First-principles data

Calculations on a neutral missing nitrogen atom (Va_N) (site 3 of 4) in Hf5VC2N4 (space group P3m1, no. 156) (48-atom cell, from the pure elements) with r²SCAN+D3(BJ)-ATM (remark: doubtful: it includes the strain energy of another functional's geometry) yield an energy of formation of 3.51 eV.
With DFT-HSE06, we obtain for substitutional thallium on the indium site (Tl_In) in Sc3InC (space group R-3m, no. 166) (1 in 7) (remark: doubtful: the average over energy may be far from the value at the Fermi level itself, and can even change the other way) a density of states within about 0.4 eV of the Fermi energy of 0.116 states/eV per atom.